Simulation summary

We ran PET-OMAD-S (machine-learned potential) on Sn8SSe6Te (Cmmm) and found that its lowest optical-branch frequency at the BZ center (negative for an imaginary mode) is 19.74 cm⁻¹. When monoclinic Zn2C3 (C2/m) is calculated with GGA-PBEsol, the formation energy is 0.6 eV atom⁻¹. We ran r²SCAN on monoclinic ordered La3AsSb0.5P0.5Bi (C2/m) and found that its crystallographic density Dx is 6.588 g/cm³, its mean nearest-neighbour (NN) spacing is 3.130 Å, its a-axis lattice constant is 19.72 Å, its cell parameter along the b axis is 4.491 Å, its unit cell dimension c is 9.078 Å and its lattice angle β of the conventional cell is 103.0 °. We ran HSE on monoclinic MnSbO2I (P21/m) (remark: not the ground state) and found that its cell volume per atom is 22 Å³ per atom. When monoclinic Cd4SbAs3Br4 (Cm) is calculated with rVV10 (remark: doubtful: the cell and its end members may not have kept one structure), the excess enthalpy over a mechanical mixture of P21/m CdSbBr and P21/m CdAsBr is 1.771 meV atom⁻¹. When PtNi5 (P-6m2) (+1.5% biaxial strain in the (0001) plane) is calculated with MS-B86bl, the calculated electronic band gap is 0.0 eV. When rhombohedral AlZn3 (R-3m) (+3% biaxial strain in the (0001) plane) is calculated with r2SCAN-L, the DOS near EF (about ±0.2 eV) is 0.282 states/eV per atom. We ran GGA-PBEsol on cubic SrHe2TiF6 (Fm-3m) and found that its cell volume per atom is 16 Å³ per atom. We ran GGA-PBEsol on tetragonal B2AsSb (P-4m2) (+4.5% shear strain between [100] and [001]) and found that its E(ε) − E(0) is 11.86 meV atom⁻¹ and its σ_shear is 5.370 GPa. When Mn5Ge (P-3m1) is calculated with r²SCAN, the cell volume per atom is 15 Å³ per atom. We ran HSE on hexagonal SrPt2Cd3 (P6/mmm) and found that its formation energy is -0.5 eV atom⁻¹. We ran PET-OMat-S (machine-learned potential) on LaCuSi (P63/mmc) (remark: without LO-TO splitting) and found that its highest Γ-point phonon frequency is 277 cm⁻¹.